First-principles data

| Crystal | Space group | System | Functional | Remark | Result |
|---|---|---|---|---|---|
| Ca2Mg5Y(100) surface | I4/mmm | film 10.7 angstroms in thickness | DFT-LDA | doubtful: it includes the strain energy of another functional's geometry | surface energy 0.77 J/m2 |
| MgLaRhGe2 | I-4m2 | Sr-for-La substitution, on 1 of 5 sublattice sites | r²SCAN+SOC | - | density of states within about 0.4 eV of the Fermi level 0.509 states/eV per atom |
| SnBiSbTe4 | P2/m | two-dimensional structure, number of layers: 2 | rVV10 | - | mean electron mass 0.10 m_e |
| HfTa2Nb2 | R-3m | - | hybrid DFT (HSE06) | - | density of states within about 0.2 eV of the Fermi level 1.108 states/eV per atom |
| ZnAlPS | - | (11-20) slab, ca. 13 Å thick, in the ordered crystal's own setting, outermost P sites occupied by Sb | DFT-LDA | - | ionization energy 5.65 eV |
| HfGe2(100) surface | Cmcm | film 9.5 angstroms in thickness | DFT (r2SCAN) | doubtful: the cell's symmetry or starting geometry may have kept it from a lower structure | work function 4.57 eV |
| Na5HClF3 | Cm | - | DFT (r2SCAN) | - | energy of formation -2.22 eV/atom |
| Sc6GeS5 | C2/m | Se-for-S substitution (site 3 of 3), on 1 of 20 sublattice sites | r²SCAN+rVV10 | - | density of states within about 0.4 eV of the Fermi level 0.436 states/eV per atom |
| ordered Sc2CS0.5Se0.5 | P-6m2 | - | hybrid DFT (HSE06) | doubtful: it includes the strain energy of another functional's geometry | energy of formation -1.46 eV/atom |
| Nb2Mo3N5 | P-6m2 | - | OFR2 | - | density of states within about 0.4 eV of the Fermi level 0.451 states/eV per atom |
| Zr3Ti2Ag | P4/mmm | - | DFT (PBEsol) | - | volume 19.4 Å³/atom |
| ordered Sr0.5Ca0.5Pt4B | P6/mmm | - | r²SCAN+SOC | - | energy of formation -0.69 eV/atom |